First-principles data

hybrid DFT (HSE06) predicts that AuZr4Hf in P4/mmm, No. 123 (remark: without LO-TO splitting) has a top optical phonon of 194 cm⁻¹.